First-principles data

a free-standing (-111) film of 6 cation layers cut from monoclinic (P21/c) Hf0.5Zr0.5O2, Hf and Zr in alternate planes, bare, doped with 2 Nd for Hf and 1 O vacancy per 44 Å² cell, dopants in the second cation layer / one-shot HSE06 on r2SCAN+rVV10 orbitals and geometries (remark: not checked against measurements; includes a move of the O vacancy to the surface) / solution energy of neodymium for host + hexagonal Nd2O3 → Nd-doped host + monoclinic HfO2 0.327 eV per Nd